{"formula": "tetragonal TaNb2C3", "sg": "P4/nmm, tetragonal", "xc": "DFT-r2SCAN", "mean atomic volume [Å^3/atom]": 11.2}